[r²SCAN] Al3InPAs3 (Amm2, #38) (remark: doubtful: it includes the strain energy of another functional's geometry): energy of mixing from In4PAs3 and Al4PAs3 in the Amm2 structure = 9.305 meV/atom